DFT results

Compound & Symmetry & Functional & Enthalpy of formation [eV atom⁻¹] \\
\hline
RbGaAsH & P3m1 & r2SCAN & -0.49 \\
LaRu$_{2}$P$_{2}$ & I4/mmm, No. 139 & HSE06 & -1.25 \\